* Ca4MgGa3 in P4/mmm, No. 123: r2SCAN meta-GGA CIE 1976 lightness 80, CIE 1976 a* coordinate 1, b* coordinate in CIELAB colour space -5, C* 5
* CaNi3P2 in C2/m: r2SCAN meta-GGA CIE 1976 lightness 74, CIE 1976 a* coordinate 1, b* coordinate in CIELAB colour space 7, C* 7
* ZrCoGe in P4/nmm, No. 129: r2SCAN meta-GGA CIE 1976 lightness 73, CIE 1976 a* coordinate 4, b* coordinate in CIELAB colour space 3, C* 5
* La3Mg4Pt4 in Immm, No. 71: r2SCAN meta-GGA CIE 1976 lightness 78, CIE 1976 a* coordinate 4, b* coordinate in CIELAB colour space 8, C* 9
* MnFe4IrSi2 in P-4m2, No. 115: r2SCAN meta-GGA CIE 1976 lightness 79, CIE 1976 a* coordinate -2, b* coordinate in CIELAB colour space 0.00, C* 2
* La2AgSb4 in P-4m2, No. 115: r2SCAN+rVV10 CIE 1976 lightness 67, CIE 1976 a* coordinate 3, b* coordinate in CIELAB colour space -4, C* 5
* FeRuS2 in P-4m2, No. 115: r2SCAN+rVV10 CIE 1976 lightness 74, CIE 1976 a* coordinate -3, b* coordinate in CIELAB colour space 4, C* 5
* FePtP in P4/nmm, No. 129: r2SCAN meta-GGA CIE 1976 lightness 73, CIE 1976 a* coordinate 0.00, b* coordinate in CIELAB colour space 0.00, C* 0.00
* Hf2NbSn in P4/mmm, No. 123: r2SCAN meta-GGA CIE 1976 lightness 75, CIE 1976 a* coordinate 2, b* coordinate in CIELAB colour space -1, C* 3
* YPd3Zn2 in P6_3/mmc, No. 194: r2SCAN meta-GGA CIE 1976 lightness 76, CIE 1976 a* coordinate -2, b* coordinate in CIELAB colour space 9, C* 9
* SrAgGa2Al in I-4m2, No. 119: r2SCAN meta-GGA CIE 1976 lightness 78, CIE 1976 a* coordinate -4, b* coordinate in CIELAB colour space -4, C* 6
* TiWRh6 in P-6m2, No. 187: r2SCAN meta-GGA CIE 1976 lightness 85, CIE 1976 a* coordinate -2, b* coordinate in CIELAB colour space -3, C* 3
* LaScPt2Ga in I-4m2, No. 119: r2SCAN meta-GGA CIE 1976 lightness 74, CIE 1976 a* coordinate -1, b* coordinate in CIELAB colour space 15, C* 15
* CuTi8N4 in C2/m: r2SCAN meta-GGA CIE 1976 lightness 76, CIE 1976 a* coordinate -1, b* coordinate in CIELAB colour space 4, C* 4
* TiGaAl4 in Cmc2_1, No. 36: r2SCAN meta-GGA CIE 1976 lightness 84, CIE 1976 a* coordinate 0.00, b* coordinate in CIELAB colour space -1, C* 1
* Ac2Au3Al4Ge in P-4m2: r2SCAN meta-GGA CIE 1976 lightness 76, CIE 1976 a* coordinate -1, b* coordinate in CIELAB colour space -2, C* 2
* Sr3LaPd8 in R3m, No. 160: r2SCAN meta-GGA CIE 1976 lightness 79, CIE 1976 a* coordinate 4, b* coordinate in CIELAB colour space 10, C* 11
* ScRhIrZn in Pmmm, No. 47: r2SCAN meta-GGA CIE 1976 lightness 77, CIE 1976 a* coordinate -2, b* coordinate in CIELAB colour space 0.00, C* 2
* SrIn2 in Imma, No. 74: r2SCAN meta-GGA CIE 1976 lightness 83, CIE 1976 a* coordinate -1, b* coordinate in CIELAB colour space -1, C* 2
* Mg2Ni3In2 in R-3m: r2SCAN meta-GGA CIE 1976 lightness 74, CIE 1976 a* coordinate 9, b* coordinate in CIELAB colour space 9, C* 13
* MoGaGe in P3_212, No. 153: r2SCAN meta-GGA CIE 1976 lightness 76, CIE 1976 a* coordinate -1, b* coordinate in CIELAB colour space 0.00, C* 1
* Sc2ZrNiCu2Ga3 in Amm2, No. 38: r2SCAN meta-GGA CIE 1976 lightness 79, CIE 1976 a* coordinate -2, b* coordinate in CIELAB colour space 7, C* 7
* SrAg3Ge in I4mm: r2SCAN meta-GGA CIE 1976 lightness 81, CIE 1976 a* coordinate -5, b* coordinate in CIELAB colour space 0.00, C* 5
* Y5Pd2Bi in I4/mcm: r2SCAN meta-GGA CIE 1976 lightness 72, CIE 1976 a* coordinate 6, b* coordinate in CIELAB colour space 12, C* 13